Simulation summary

Task: estimate the rev-vdW-DF2 result for adsorbed CH3NCCH2 on Sc–Si-terminated ScSi(010) (lattice constants ordered c < a < b) (remark: this method missed its lab check on binding energies).
Answer: free energy of adsorption with harmonic vibrational contributions at 200 °C and 10 Pa -1.37 eV, free energy of adsorption with harmonic vibrational contributions at 300 °C and 10 Pa -1.09 eV and free energy of adsorption with harmonic vibrational contributions at 400 °C and 10 Pa -0.80 eV

Task: estimate the PBE0-D3(BJ)//ωB97X-D3(BJ) result for the gas-phase dissociative electron attachment e⁻ + GaMe2(NEtMe) → GaMe2 + NEtMe⁻ (remark: not checked against measurements).
Answer: thermodynamic energy threshold E_thr at 0 K 2.74 eV

Q: What does DFT-HSE06 give for a vacancy–hydrogen defect pair (V_Si–H_i) in zinc-blende Si0.5Ge0.5 [F-43m, No. 216] (an ordered alloy, charge -1, spin 1, about C3v symmetry, nucleus: Si with 4 Ge at 2.40 to 2.43 Å, 2.43 Å from the atom with the most spin, mean of 6 alike)?
A: The Voronoi spin population of the atom is 0.057 electrons, the site-projected net spin of s character (PAW sphere) is 0.003 electrons, the net p-electron spin within the atom's projector augmented-wave sphere is 0.016 electrons and the d-orbital spin population in the atom's PAW sphere is 0.003 electrons.

Q: What does PBEsol ΔSCF on r2SCAN+rVV10 geometries give for a C atom (in C7H12HfNS; bonded to H, 2 C and Hf; one of 5 alike) of the adsorbed product of the step O-Hf(C5H5)(NMe2)2* + H2S → O-Hf(C5H5)(NMe2)(SH)* + HNMe2 (earlier: HfCp(NMe2)3 binds at O-H and loses NMe2 as HNMe2) on α-cristobalite SiO2(101) surface with 4.9 single silanol groups per nm² (θ = 0.61 nm⁻²) (remark: not checked against measurements; the product may have lower forms)?
A: The carbon 1s core-electron binding energy shift (ΔCEBE) relative to C bonded to H, 2 C and Hf in tris(dimethylamino)cyclopentadienyl hafnium vapor is 0.44 eV.

Q: What does DFT-HSE06 give for arsenic substituting for zinc in zincite (zinc oxide) (global-minimum configuration found for each charge state) (remark: not checked against measurements)?
A: The ε(3+/+) − Ev is 1.73 eV, the ∂(ε(+3/+1) − E_VBM)/∂P is -24 meV/GPa and the pressure dependence of the (+3/+1) level depth below EC, d(EC − ET)/dP is 41 meV/GPa.

Q: What does PW6B95-D3(BJ)//ωB97X-D3(BJ) give for the abstraction SiHCl3(g) + Cl(g) → SiCl3(g) + HCl(g) (remark: the same calculation in ωB97M-V missed its lab check on activation energies)?
A: The ΔH‡(298 K) relative to separated reactants on the doublet surface is -5.4 kJ/mol.

Q: What does transition-state theory on r2SCAN+rVV10 give for the etch step (*N)2(*NH)SiH + H2O(g) → (*N)2(*NH)Si(OH) + H2(g) (H2O replacing H) on β-Si3N4(0001) with 6.0 × 10¹⁴ NH2/cm² and 6.0 × 10¹⁴ NH/cm² (1.50 nm² supercell) (remark: this method missed its lab check on barriers)?
A: The common logarithm of the rate in s⁻¹ per empty site for crossing the barrier from the gas at 1 Torr and 25 °C is -22.2, the common logarithm of the rate in s⁻¹ per empty site for crossing the barrier from the gas at 1 Torr and 250 °C is -11.7, the common logarithm of the rate in s⁻¹ per empty site for crossing the barrier from the gas at 1 Torr and 600 °C is -6.0, the log₁₀ of the surface reaction rate constant k (s⁻¹) from the adsorbed state at 25 °C is -20.8, the log₁₀ of the surface reaction rate constant k (s⁻¹) from the adsorbed state at 250 °C is -6.3 and the log₁₀ of the surface reaction rate constant k (s⁻¹) from the adsorbed state at 600 °C is 1.4.

Q: What does rev-vdW-DF2 give for Hf/1H-TaS2 monolayer with one upper-face S monovacancy (one Hf atom, no substrate) (remark: not checked against measurements)?
A: The Eb(top→bottom) through the sheet, referenced to the landing site is 2.30 eV and the penetration barrier from below, relative to the landing site is 2.04 eV.

Task: estimate the transition-state theory on rev-vdW-DF2//r2SCAN+rVV10 result for Hf(NO3)4 adsorbed on a full inhibitor layer of (dimethylamino)trimethylsilane (bound by SiMe3(NMe2) → SiC5H14N* + ½ H2; 1.9 per nm²), less one molecule per cell, on bare Ru(0001) (1.57 nm² cell, gas at 10 Pa) (remark: not checked against measurements; with estimated vibrations).
Answer: log10 of the equilibrium fractional coverage by the intact molecule at 250 °C, ignoring reactions 0.0

Q: What does DFT (LDA) give for wurtzite BeO containing 33.3 at.% zinc relative to total cations (no applied stress, one SQS realization with cell contents Be32Zn16O48) (remark: not checked against measurements)?
A: The longitudinal acoustic velocity along c (open circuit) is 9.08 km s⁻¹.

Q: What does r2SCAN+rVV10//rev-vdW-DF2 give for decomposition of surface-bound SiH2OC(CH3)(CHC(CH3)(O)) to adsorbed acetylacetonate and adsorbed SiH2 on molybdenum (321) (acac: acetylacetonate) (remark: the same calculation in rev-vdW-DF2 missed its lab check)?
A: The ETS − EIS, with the adsorbed reactant as initial state is 0.71 eV.

Q: What does r2SCAN+rVV10 give for a bilayer of MoSSe (S-Mo-Se from the bottom) on WSe2 sliding from AbA BaB to AbA CbC stacking (stacking written from the bottom layer up, anion sites capitalized, lattice mismatch fully accommodated by strain) (remark: not checked against measurements)?
A: The lattice constant a is 3.269 angstrom, the equi-biaxial in-plane strain ε∥ in WSe2 is -1.04 %, the biaxial strain of the MoSSe (S-Mo-Se from the bottom) layer is 1.03 %, the magnitude of the electrostatic potential step across a lone MoSSe layer on this lattice is 0.732 V, the change in electrostatic potential difference across the slab (vacuum above minus vacuum below) is -15.3 mV and the 2D switchable OOP polarization (half the absolute change in dipole moment per area) is 0.068 pC/m.

Task: estimate the DFT-r2SCAN result for TaMoN [P4/nmm, No. 129] (remark: the lattice has imaginary phonons at 295 K in one or more functionals).
Answer: cell length a 3.078 angstrom and c 7.815 angstrom
In the lab, it shows a = 3.081, c = 7.8 Å (Z phase, filled θ-CuTi type).

Task: estimate the LAK on r2SCAN geometries result for an O atom (bonded to 1 In, 1 Ga and 1 Zn; 2.97 Å from the defect) at an O vacancy holding one H (charge -1; as H on metal; the missing O was bonded to 1 In and 2 Ga; nearest metals Ga at 1.8 Å, In at 2.1 Å, Ga at 2.7 Å, In at 3.2 Å and Zn at 3.3 Å) in amorphous InGaZnO_x (In/Ga/Zn molar ratio 2/1/1) (remark: such values missed their lab check; a learned potential made the glass; it may ionize in a larger cell; metals trap two of the electrons, and in HSE06 such forms are almost never as stable as charge +1; includes a lasting rearrangement of the glass).
Answer: ¹⁷O QCC (C_Q) 4.97 MHz

Task: estimate the r2SCAN with HSE06 band edges result for manganese substituting for hafnium in monoclinic hafnium oxide (remark: less sure for a partly filled d or f shell; the host's gap may be too narrow; this method missed its lab check).
Answer: ε(+/0) − Ev 0.60 eV, Ec − ε(+/0) 5.08 eV, ε(0/-) − Ev 2.32 eV, Ec − ε(0/-) 3.36 eV, ε(-/2-) − Ev 3.00 eV and Ec − ε(-/2-) 2.68 eV

Q: What does DFT-HSE06 give for a gold–carbon defect pair (Au_Si–C_Si) in diamond cubic silicon (charge -1, spin 1, about C3v symmetry, nucleus: Au with 1 C at 2.26 Å and 3 Si at 2.46 to 2.47 Å, part of the defect and with the most spin) (remark: transition-metal guests' couplings missed their lab check; the orbital term is left out, and may be large)?
A: The smallest-magnitude principal value of the ¹⁹⁷Au hyperfine tensor is -30.9 MHz, the intermediate-magnitude principal value of the ¹⁹⁷Au hyperfine tensor is -30.9 MHz, the principal component of the ¹⁹⁷Au HFC tensor with the largest absolute value is -53.9 MHz and the core-polarization part of the isotropic ¹⁹⁷Au hyperfine coupling is -8.61 MHz.